Computed values

Ag3ZnIn3 (0001) (space group P63/mmc), 6.7 Å film
functional: HISS
density of states N(E) averaged over approximately E_F ± 0.2 eV: 0.494 states/eV per atom